Calculated properties

low-density amorphous InGaZnO$_4$ (5.24 g/cm³), Zn atom (bonded to 3 O; 3.10 Å from the defect) at interstitial H (charge -1; as a hydroxyl; nearest metals Ga at 2.5 Å, In at 2.8 Å, Zn at 3.1 Å, Ga at 3.2 Å and Zn at 5.4 Å) / DFT-r2SCAN (remark: not checked against measurements; a learned potential made the glass; it may ionize in a larger cell; metals trap two of the electrons, and in HSE06 such forms are almost never as stable as charge +1; includes a lasting rearrangement of the glass; without the cell's charged background, about 0.2 eV higher per unit of positive charge; with the core hole its sign may differ) / initial-state Zn 1s core-level binding energy shift relative to the Zn average in the defect-free film 0.12 eV / change in the atom's initial-state Zn 1s binding energy on introducing the defect -0.67 eV